When Ti impurity in the (111) Σ7 twist grain boundary of FCC Cu (substituting on the most open Cu site, one solute atom per 1.16 nm²) is calculated with DFT (r2SCAN) (remark: this method missed its lab check), the segregation energy relative to a substitutional site in bulk Cu (negative = favorable segregation) is -0.21 eV.